DFT results

Calculations on Al2RhNb (P4/mmm, no. 123) with r²SCAN+D3(BJ)-ATM yield an enthalpy of formation of -0.77 eV/atom.